First-principles data

SrAl3Si in I4mm
functional: PBEsol
bulk modulus: 61 GPa

Zr4Te4SSe3 in Cm
functional: rVV10
bulk modulus: 30 GPa

Sn6Si5Ge in Cm
functional: GFN1-xTB (tight binding)
bulk modulus: 61 GPa

PbPtO4 in P2/m
functional: MACE-MPA-0 (machine-learned potential)
bulk modulus: 87 GPa

Ba3CdO4 in Cmmm
functional: MACE-MPA-0 (machine-learned potential)
bulk modulus: 48 GPa

RhGe2 in I4/mcm
functional: r²SCAN
bulk modulus: 152 GPa

PdAuIn4 in P4/mmm
functional: PET-OMat-S (machine-learned potential)
bulk modulus: 56 GPa

CaSb2SnO6 in R3
functional: r²SCAN
remark: doubtful
bulk modulus: 68 GPa

Sr2HfZrO6 in Cm
functional: SevenNet-0 (machine-learned potential)
bulk modulus: 104 GPa

Hf2V3Mn in R-3m
functional: MACE-MPA-0 (machine-learned potential)
bulk modulus: 162 GPa

SrAg4 in I4/mmm
functional: PBEsol
bulk modulus: 66 GPa

CsMgAuSeS in C2/m
functional: PBEsol
bulk modulus: 23 GPa